Computed values

formula, space group, functional, remark, theoretical band-gap energy [eV], experimental value
trigonal MgZrTe2IBr, P3m1, HSE, -, 0.00, -
monoclinic Pb3MoO6, P21/m, HSE, -, 3.54, -
tetragonal CaWN2, I-42d, r²SCAN, -, 0.00, -
NaSbP2S6, P21, DD-r2SCANH with spin-orbit coupling, -, 3.39, -
tetragonal CaAg2GeTe4, I-42m, HSE, -, 1.41, -
tetragonal Pb2NiO4, P4122, r2SCAN+U, -, 1.06, -
hexagonal Li4(O2)F2, P63/mmc, HSE, -, 5.18, -
In3AlS6, R3, r²SCAN, -, 1.51, -
CaIn2SbAs, P-3m1, HSE06+D3, -, 0.29, -
AgHgBeInTe4, I-4, G0W0 with spin-orbit coupling, -, 0.86, -
NF3, R3m, HSE06+D3, -, 9.24, -
Ti3ON, Imm2, r²SCAN, -, 0.00, -
Pb4Sn2TaSbO13, P21, HSE, -, 2.54, -
tetragonal Y4TeSe3, I4/mmm, r2SCAN+rVV10, -, 0.00, -
rhombohedral Ra6TmAc(BO3)6, R-3, PBE0, 4f levels left out, 6.32, -
tetragonal zinc indium telluride, I-4, DD-r2SCANH with spin-orbit coupling, -, 1.64, "band gap 1.4 eV (indirect, photoconductivity)"
monoclinic calcium metavanadate, C2/m, DD-r2SCANH, -, 5.70, -
Pb2Mn3Se3Br4, C2/m, r2SCAN+U+rVV10, -, 2.41, -
GaSe, P-3m1, evGW0, -, 2.03, GaSe (phase not stated): band gap 2.05 eV (298 K)
orthorhombic oxygen difluoride, Aea2, HSEsol, -, 6.42, -
Ga2GeSi2As2Se2, C2, r2SCANh, -, 1.94, -
rhombohedral CaHf3S6, R-3, r2SCAN+rVV10, -, 0.00, -
hexagonal Ca2BeSiF2, P63/mmc, HSE, -, 0.99, -
scheelite-type hafnium germanate, -, HSE, -, 6.25, -